DFT results

At the rev-vdW-DF2 level, the reaction Rh(acac)2* + H* → Rh(acac)* + Hacac* on Al/Rh-terminated RhAl(110) (Hacac: acetylacetone (enol), acac: acetylacetonate) (remark: the saddle is only one stage's, and another may be higher; a lower path, on which other bonds change too, may exist; the barrier may be far too high, as the path may not begin at the reactant's lowest pose; DFT didn't follow the whole path) shows a Rh-O distance in the transition state (breaking bond) of 2.03 Å, a O-H distance in the transition state (forming bond) of 1.18 Å, a magnitude of the transition state's imaginary frequency (rigid slab) of 951 cm-1, a net Bader charge on the adsorbate in the transition state of -0.68 e and a zero-point correction to the forward barrier of 0.02 eV.